Computed values

(Zn, Ti) co-doped layered hexagonal AlN with 8.33% Zn and 8.33% Ti on the cation sites, layers held flat, wz (0001) in-plane lattice, ε_∥ = -2%, 1 SQS, Al40Zn4Ti4N48 by HSE06 on r²SCAN+rVV10 geometries (remark: not checked against measurements) => highest occupied level with respect to that of the wurtzite film, using the anions for alignment 1.07 eV, conduction band minimum relative to that of the wurtzite film, aligned at the anions 0.46 eV